Computed values

the CHCCCH adsorbate on Mo(321) was studied in rev-vdW-DF2 (remark: this method missed its lab check on binding energies), where its harmonic free energy of adsorption at 10 Pa (200 °C) equals -4.37 eV, its harmonic free energy of adsorption at 10 Pa (300 °C) equals -4.08 eV and its harmonic free energy of adsorption at 10 Pa (400 °C) equals -3.80 eV. vacancy-compensated Sc-doped ZrO2 (monoclinic, P21/c) with 6.25% Sc on cation sites and 1.56% vacancies on O sites (Zr30Sc2O63 SQS supercell, one configuration, matched to the polar phase's (001) plane at +2% biaxial strain, own lowest-energy orientation) was studied in r2SCAN+rVV10, where its volume per cation site equals 35.19 Å³ and its mean in-plane stress (positive if tensile) equals 0.1 GPa. The reaction N-H* + MoO2Cl2 → N-MoO2Cl* + HCl at a full inhibitor layer of benzoic acid (bound by PhCOOH + NH2* → C7H5O2* + NH3; 4.3 per nm²) on amorphous Si3N4 with 4.3 NH2 and 4.3 NH per nm² (1.16 nm² cell, gas at 10 Pa) was studied in transition-state theory on rev-vdW-DF2//r2SCAN+rVV10 (remark: not checked against measurements; an unconfirmed saddle; its edge-sharing tetrahedra may be unusually reactive; one patch of a glass that a learned potential made; the slab has a lower form; with estimated vibrations), where its Arrhenius activation energy of the reaction from the adsorbed state (400 °C) equals 2.46 eV, its log10 of the rate constant of the reaction from the adsorbed state in s⁻¹ (400 °C) equals -6.1 and its log10 of the reaction probability per collision (400 °C) equals -21.1. An O atom (bonded to 1 In, 1 Ga and 2 Zn at 1.98 to 2.21 Å) in amorphous multicomponent oxide with In, Ga and Zn cations in a mole ratio of 2:1:2 (defect-free quenched configuration #3) was studied in HSE06 on r2SCAN geometries (remark: such values missed their lab check; a learned potential made the glass), where its quadrupole coupling C_Q of ¹⁷O equals 1.72 MHz. Within r2SCAN on r2SCAN+rVV10 geometries, a surface Ti atom (bonded to 5 N, and to C of the adsorbate; level with the adsorbate-free surface's top heavy atom) beside reacted hexafluorobutadiene (split into C4F5 (on Ti) and F (on Ti)) on clean (100) surface of TiN (surface coverage 0.86 nm⁻²) (remark: other products may be lower) is found to have a Bader charge of Ti (ground state) of 1.90 e and a Bader charge of Ti (with the core hole, counting its charge) of 1.52 e. gaseous SO(OH) (name: hydroxooxosulfur) was studied in ωB97M-V//ωB97X-D3(BJ) (remark: not checked against measurements), where its vertical ionization energy equals 9.13 eV, its adiabatic ionization energy equals 8.75 eV, its vertical electron affinity equals 0.56 eV, its adiabatic electron affinity equals 1.01 eV and its anion vertical detachment energy equals 1.30 eV. Within ωB97M-V/SMD//B3LYP-D4, Ge–Ge oxidation in Ge(GeH3)F2–GeH3 (Ge cluster model) by CH3CO3H(aq) (stepwise oxidation mechanism, 3 additional explicit waters, etchant concentration 1 mol/L) (remark: this method missed its lab check) is found to have a Gibbs energy of the reactant complex relative to the separated reactants (25 °C) of 20.8 kJ/mol, a Gibbs energy of the intermediate relative to the separated reactants (adduct, 25 °C) of 43.8 kJ/mol, a Gibbs energy of the second transition state relative to the separated reactants (Ge-O forms, Ge-Ge breaks and O-O breaks, 25 °C) of 112.6 kJ/mol and a Gibbs energy of the product complex relative to the separated reactants (25 °C) of -358.8 kJ/mol. an added Li atom in a-Y2Si2O7 (q = +1, mean over supercells) was studied in PBEsol on r2SCAN geometries (remark: not checked against measurements; a learned potential made the glass), where its barrier to migrate 10 Å from its lowest site equals 1.42 eV. An O atom (of a hydroxyl; neighbours Ga at 1.95 Å (which has 4 O), In at 2.31 Å (5 O), In at 2.37 Å (5 O); H at 0.983 Å; 0.98 Å from the defect) at interstitial H (charge +1; as a hydroxyl; nearest metals Ga at 2.4 Å, Ga at 2.6 Å, In at 2.7 Å, In at 2.8 Å and In at 2.8 Å) in InGaZnO4 in the amorphous phase was studied in HSE06 on r2SCAN geometries (remark: such values missed their lab check; a learned potential made the glass), where its quadrupole coupling C_Q of ¹⁷O equals -4.62 MHz and its field-gradient asymmetry η equals 0.81. Within hybrid DFT (HSE06), an O interstitial neighboring an O interstitial in low quartz (silica) (charge -1, spin 1/2, about C1 symmetry, nucleus: Si with 5 O at 1.63 to 1.97 Å, 2.72 Å from the atom with the most spin) (remark: the isotropic part lacks core polarization) is found to have a principal ²⁹Si hyperfine value (smallest in size) of 4.54 MHz, a principal ²⁹Si hyperfine value (middle in size) of 7.02 MHz and a principal ²⁹Si hyperfine value (largest in size) of 7.25 MHz. Within DFT (PBEsol), Ti3B4 in Immm (remark: not checked against measurements) is found to have a ballistic conductance per area (across the (001) plane) of 0.414 ×10¹⁵ S/m², a ballistic conductance per area (across the (100) plane) of 0.731 ×10¹⁵ S/m², a ballistic conductance per area (across the (010) plane) of 0.431 ×10¹⁵ S/m², a ballistic conductance per area (across the (110) plane) of 0.630 ×10¹⁵ S/m², a ballistic conductance per area (across the (101) plane) of 0.721 ×10¹⁵ S/m² and a ballistic conductance per area (across the (011) plane) of 0.435 ×10¹⁵ S/m². a 4-layer stack of H-MoTe2 in AbA BcB CaC AbA stacking (site letters run upward, anions uppercase, external field D/ε0 measured along the upward normal, nuclei fixed, step = V_above − V_below in vacuum once the external field's own potential is taken out) was studied in r2SCAN+rVV10 (remark: not checked against measurements), where its electrostatic potential step at 2 V/nm equals 4883.0 mV. An In atom (bonded to 6 O at 2.11 to 2.30 Å) in amorphous multicomponent oxide with In, Ga and Zn cations in a mole ratio of 2:1:1 (defect-free quenched configuration #4) was studied in LAK on r2SCAN geometries (remark: such values missed their lab check, which had only other elements; a learned potential made the glass), where its quadrupole coupling C_Q of ¹¹⁵In equals 164 MHz. Within B3LYP-D4/C-PCM, the first intermediate in the aqueous cleavage of the Si-N bond of Si(NH2)3-NHSiH3 (a cluster model of silicon nitride) by OH⁻ with N(CH3)4⁺ (3 further explicit waters, etchant at 1 mol/L, its parts already together, associative path; at this point: adduct) is found to have a Si-N distance (bond to the leaving group) of 1.765 Å, a Si-O distance (new bond) of 1.827 Å and an angle between the new bond and the bond to the leaving group of 89 degrees. Within rev-vdW-DF2//r2SCAN+rVV10, the etch step *WBr + *Br → WBr2(g) (the W is an adatom, and takes Br from the terrace) on W(110) with 0.9 Br per nm² on its terrace (1.13 nm² cell) (remark: not checked against measurements; the open-shell product is less sure) is found to have a desorption energy of the gaseous product of 7.19 eV. HfO2:(Ga,Ta) in the polar Pca2₁ phase, on 12.5% and 12.5% of cation sites respectively (stress-free, one Hf24Ga4Ta4O64 SQS, most favourable unconstrained ferroelectric reversal path identified in a cell of 32 f.u.) was studied in DFT (r2SCAN) (remark: not checked against measurements; the saddle is unconfirmed), where its switching barrier equals 9.2 meV per formula unit. A Cl atom (bonded to Mo, and to Hf of the surface) of intact adsorbed MoO2Cl2 on (-111)-oriented monoclinic HfO2 after surface hydroxylation (2.3 × 10¹⁴ terminal and 2.3 × 10¹⁴ bridging OH groups/cm²) (surface coverage 0.76 nm⁻²) was studied in HSE06 ΔSCF on r2SCAN+rVV10 geometries (remark: not checked against measurements), where its core-level Cl 2p3/2 binding-energy shift (relative to Cl bonded to Mo in gaseous MoO2Cl2) equals -2.81 eV. orthorhombic BaCd2 in No. 74 (a is the shortest and c the longest lattice vector) was studied in DFT (r2SCAN), where its lattice constant a equals 5.282 Å, its lattice constant b equals 8.460 Å and its lattice constant c equals 8.560 Å. Within transition-state theory with Eckart tunneling on ωB97M-V//ωB97X-D3(BJ), the gas-phase oxidative addition W(CO)5 + CH3CH2I → W(C2H5)I(CO)5 (remark: this method missed its lab check on rates; may be far slower at low pressure; backside and radical paths weren't searched) is found to have a log10 of the reaction probability per collision (100 °C, high-pressure limit) of -12.7, a log10 of the reaction probability per collision (200 °C, high-pressure limit) of -11.2, a log10 of the reaction probability per collision (300 °C, high-pressure limit) of -10.2 and a log10 of the reaction probability per collision (400 °C, high-pressure limit) of -9.4. Within CCSD(T)//ωB97X-D3(BJ), the gas-phase dissociative ionization e⁻ + Au(CNMe) → Au + CNMe⁺ + 2 e⁻ (CNMe: methyl isocyanide) (remark: not checked against measurements) is found to have a thermochemical threshold energy at 0 K of 12.23 eV. Within r2SCAN+rVV10//rev-vdW-DF2, the surface reaction cyclo[CCCHCHCHCH](a) → CCHCHCHCHC(a) on the Ru(10-15) facet (remark: not checked against measurements) is found to have a reaction energy (each species adsorbed separately) of -0.74 eV. the gas-phase dissociation SiEt(OMe)2 → Si(OMe)2 + C2H5 was studied in CCSD(T)//ωB97X-D3(BJ) (remark: not checked against measurements), where its bond dissociation energy at 0 K equals 1.50 eV. Within r2SCAN+rVV10, one N2 molecule in hydrogenated amorphous silicon carbonitride (SiCN:H) with 21% H (modelled as Si46N32C26H28) (at one cell's lowest site, centred 2.18 Å from the nearest atom of the undisturbed glass, closest contact N to H 2.21 Å, at rest) (remark: the glass is a bond-switching model; for the intact gas, which may also react with the glass) is found to have a harmonic wavenumber of the guest with the glass held still (highest mode) of 2450 cm-1, a harmonic wavenumber of the guest with the glass held still (2nd highest mode) of 200 cm-1, a harmonic wavenumber of the guest with the glass held still (3rd highest mode) of 190 cm-1, a harmonic wavenumber of the guest with the glass held still (4th highest mode) of 160 cm-1, a harmonic wavenumber of the guest with the glass held still (5th highest mode) of 130 cm-1 and a harmonic wavenumber of the guest with the glass held still (6th highest mode) of 90 cm-1. A N antisite on the Al site in wurtzite aluminum nitride (M_tot = 0 μ_B at q = 0, M_tot = 1 μ_B at q = -1, metastable state at q = -1) was studied in DD-r2SCAN (remark: a lower electronic state was found; such values missed their lab check), where its emission width at 0 K (electron capture at charge 0) equals 0.51 eV and its emission width at 0 K (hole capture at charge -1) equals 0.43 eV.